{"formula": "monocation [VOF₂(HF)(H₂O)₂]⁺ in water solution", "case": "geometry: distorted octahedral, multiplicity: 1", "xc": "B3LYP-D4/C-PCM with no outer waters", "F-H bond length of the most positive H [Å]": 0.941, "zero-point energy [kJ/mol]": 182.7, "coordination number of V": 6}